First-principles data

The (10-17) surface of layered LiRhO2 [R-3m] (ending in half a plane of Li over O) was studied in r2SCAN, where its energy of filled surface states above the top of the valence band equals 0.21 eV, its unoccupied surface-state position below the conduction band edge equals 0.57 eV and its mean in-plane tensile surface stress equals 0.9 N/m.
Mn on Ga's site in Ca5Ga6O14 [Cmc21] (site 8b at 0.14 0.15 0.74) was studied in HSE06, where its (2+/+) CTL above the VBM equals 1.12 eV, its (2+/+) CTL below the CBM equals 3.79 eV, its (+/0) CTL above the VBM equals 1.94 eV, its (+/0) CTL below the CBM equals 2.97 eV, its (0/-) CTL above the VBM equals 3.39 eV and its (0/-) CTL below the CBM equals 1.52 eV.
Within r2SCAN, the (100) surface plane of spinel MnSc2Se4 (terminated by half a plane of Mn over Sc2Se4) is found to have an average surface energy of 0.52 J/m^2, an energy of filled surface states above the top of the valence band of 0.17 eV and an average isotropic surface stress (positive = tensile) of 0.7 N/m.
Within r2SCAN with HSE06 band edges, an oxygen monovacancy (V_{O}) in La4SiO8 [Pnma] (Wyckoff position 8d at (0.0, 0.51, 0.26)) is found to have a (2+/+) CTL above the VBM of 3.81 eV, a (2+/+) CTL below the CBM of 1.90 eV, a (+/0) CTL above the VBM of 4.68 eV, a (+/0) CTL below the CBM of 1.02 eV, a (0/-) CTL above the VBM of 4.86 eV and a (0/-) CTL below the CBM of 0.84 eV.
Ge vacancy in Hg2GeO4 [Fddd] was studied in r2SCAN+rVV10 with HSE06 band edges (remark: further charges may be stable), where its (3+/+) CTL above the VBM equals 0.82 eV, its (3+/+) CTL below the CBM equals 1.47 eV, its (+/0) CTL above the VBM equals 1.33 eV, its (+/0) CTL below the CBM equals 0.96 eV, its (0/-) CTL above the VBM equals 1.96 eV and its (0/-) CTL below the CBM equals 0.33 eV.
Sulfur-site nitrogen (N_{S}) in NaLuS2 [R-3m] was studied in r2SCAN with HSE06 band edges, where its number of unpaired electrons (q = +2) equals 1, its number of unpaired electrons (q = +1) equals 0.00, its number of unpaired electrons (q = 0) equals 1 and its number of unpaired electrons (q = -1) equals 0.00.
Within r2SCAN+rVV10 with HSE06 band edges, oxygen-site fluorine (F_{O}) in V2O5 [Pnma] (4c site (0.29, 0.25, 0.88), in equilibrium with the host's decomposition products) is found to have an E_form at the VBM (q = +1) of -2.03 eV and an E_form at the VBM (q = 0) of 0.55 eV.
A native oxygen interstitial (O_{i}) in Sr6Al7O16F [I-42d] was studied in r2SCAN with HSE06 band edges, where its number of unpaired electrons (q = +1) equals 1, its number of unpaired electrons (q = 0) equals 0.00, its number of unpaired electrons (q = -1) equals 1 and its number of unpaired electrons (q = -2) equals 0.00.
A defect pair of a gallium monovacancy and indium-site tin (V_{Ga}–Sn_{In}) in InGaZnO4 [P2/m] (ordered alloy) was studied in HSE06 (remark: Sn_In–v_Ga(+2) can rearrange into a lower defect; the host may rearrange around Sn_In–v_Ga(+2)), where its total magnetic moment in charge state +2 equals 2 Bohr magnetons.
Within r2SCAN, a neutral silver monovacancy (V_{Ag}) in Ba2YAg5S6 [C2/m] (under Ag-rich growth conditions, 2a site at x = 0, y = 0, z = 0) is found to have an unrelaxed E_form of 1.10 eV.
The (100) surface plane of ScPtP [Pnma] (terminated by Sc over Pt) was studied in r2SCAN, where its perpendicular relaxation of the outermost scandium atoms away from the slab's central plane equals -0.23 Å.
A random alloy of Ga0.933P0.067N [P63mc] was studied in r2SCAN (remark: The cell didn't keep the structure that is given, since its atoms moved up to 0.9 Å from their sites, so its values are those of a distorted form; The semilocal gap was 1.04 eV narrower at other k-points than at the end members' valleys, so the gap is too wide by about that), where its mixing enthalpy ΔH_mix equals 3.5 meV atom⁻¹, its enthalpic interaction parameter equals 0.113 eV per shared site, its D_calc equals 5.91 g/cm^3 and its (V − V_Vegard)/V_Vegard equals -4.4 %.